SnNa<sub>2</sub>S<sub>3</sub> in #9 / r2SCAN / computed direct band gap: 2.55 eV
CsLi(NH2)2 in P6222 / r2SCAN / net magnetic moment μ: 0.00 μB/atom
BiAu<sub>2</sub>K in #59 / r2SCAN / formation energy from the elements: -0.27 eV atom⁻¹
Li4OsO5 in I4/m / r2SCAN / formation energy from the elements: -1.82 eV atom⁻¹
Li4Ti3O7 in P1 / r2SCAN+U / formation energy from the elements: -2.87 eV atom⁻¹
NaHS in Cc / r2SCAN / computed direct band gap: 3.73 eV
Co3PdH in Pm-3m, double counting: fixed, kelvin: 600 / PBEsol+DMFT at 600 K with a fixed double counting, paramagnetic / paramagnetic DMFT band gap: 0.0 eV / m*/m<sub>band</sub> (DMFT): 3.2 / Sommerfeld constant per formula unit calculated within DMFT: 117.5 mJ/(mol K²) / largest screened local moment along one axis from paramagnetic DMFT: 1.2 μB / largest equal-time local moment ⟨m_z²⟩^(1/2) from dynamical mean-field theory (DMFT): 1.71 μB
Mn2ZnGe in P4/mmm / r2SCAN / net magnetic moment μ: 0.00 μB/atom
Er<sub>2</sub>BaO<sub>4</sub> in #227 / PBE (remark: 4f levels left out) / computed direct band gap: 3.59 eV
ZrCuKTe<sub>3</sub> in #63 / r2SCAN / theoretical density: 5.35 g/cc / energy relative to the most stable decomposition products: -41 meV/atom / atomization energy per atom: 3.83 eV atom⁻¹ / electronic density of states at the Fermi level N(E<sub>F</sub>): 0.04 per eV per atom
CoNiS<sub>4</sub> in #10, double counting: fixed, kelvin: 600 / PBEsol+DMFT at 600 K with a fixed double counting / magnetic-ion PDOS normalized to the total DOS at the poorer DMFT gap edge (0 when the gap is absent or determined by a wide band): 0.0 %
RuBaO<sub>3</sub> in #194 / r2SCAN / current spin polarization along the optimal direction: 0.0 % / maximal altermagnetic spin-splitting energy: 0.00 eV / avg. altermagnetic splitting ΔE<sub>avg</sub>: 0.000 eV / stabilization energy of the best altermagnetic state over the best non-altermagnetic state: -98.5 meV per magnetic atom